Calculated properties

1. Ga$_2$Ni$_4$Y$_2$Sr [#12]: PBEsol atomic volume 18.1 Å3/atom
2. Ni$_2$PtFe [#6]: PBEsol atomic volume 11.9 Å3/atom
3. Hg$_3$ZnS$_2$Se$_2$ [#5]: Stillinger-Weber (force field) atomic volume 25.2 Å3/atom
4. Zn$_2$BaSb$_2$ [#129]: PET-OMat-S (machine-learned potential) atomic volume 27.4 Å3/atom